| formula | symmetry | system | method | result |
|---|---|---|---|---|
| NiRh2Ga3 | P4/mmm | - | PET-OMat-S (machine-learned potential) | E_form -0.5 eV atom⁻¹ |
| MgAgAs-type TiPtGe | - | (110)-plane biaxial strain: +3%, cell clamped out of plane | N12-SX | calculated minimum direct energy gap 2.362 eV |
| Al4N3P | P-43m | - | DFT-r2SCAN | lattice constant a 4.654 Å; ρ 2.980 g/cm3; avg. NN distance rNN 1.992 Å |
| Ge3Si2C | Imm2 | - | DFT-r2SCAN | average volume per atom 18 Å3/atom |